H loss from adsorbed SiH₂I₂ to give SiHI₂* and H* on the Co/Si termination of CoSi(100) after preadsorption of 3.4 CO/nm², cell cross-section 1.17 nm^2 by harmonic transition-state theory on r2SCAN+rVV10//rev-vdW-DF2 (remark: the same calculation in rev-vdW-DF2 missed its lab check on clean surfaces' barriers; an adsorbed state may be short-lived; the slab's lower magnetic state isn't used) -> log10(kf/s⁻¹) at 200 °C 10.7, log10(kf/s⁻¹) at 300 °C 11.1, log10(kf/s⁻¹) at 400 °C 11.5
reconstructed a-SiO₂ surface with F, one impact of a neutral 5 eV Cl atom, incidence along the surface normal, impact parameter 0.56 Å with respect to F at 1.4 Å depth and 0.92 Å with respect to Si at 2.3 Å depth, surface temperature 0 K, depth counted downward from the top host atom by r2SCAN molecular dynamics (remark: the total energy wasn't well conserved; one trajectory, not a mean; a learned potential made the glass) -> slab KE at t = 394.2 fs 1.33 eV
baddeleyite (zirconium oxide), Nb–Y defect pair (Nb_Zr–Y_Zr), charge -1, spin 1/2, about C1 symmetry, nucleus: O with 3 Zr at 2.12 to 2.29 Å and 1 Nb at 2.20 Å, 2.2 Å from the atom with the most spin by DD-PBE0 on HSE06 geometries -> a_iso(¹⁷O) 0.48 MHz, uniaxial hyperfine constant b of the oxygen-17 nucleus (A∥ = a + 2b) -3.29 MHz, site spin magnetisation (Voronoi-cell integration) 0.029 electrons
Zr–O bond cleavage in Zr(OH)F₂-OZr(OH)₃ (a cluster model of ZrO₂) by H₂O₂ in aqueous solution with the reagent's O–O bond left intact, extra explicit waters: 3, etchant: 1 M, path: new group binds to the metal first by LC-ωPBE-D3(BJ)/SMD//B3LYP-D4 (remark: this method missed its lab check; the metal has fewer neighbors than in many solids, so may react far more easily than its film; the metal may hold too few waters; ωB97M-V's barriers on metals are below measured ones; forms with a further bridge, which can be much lower, were left out) -> Gibbs free energy barrier at 25 °C (largest rise from the reactants or any preceding minimum) 65.4 kJ/mol, log10 of the reaction rate per bond in 1/s from the Eyring equation at 25 °C with 1 M etchant 1.3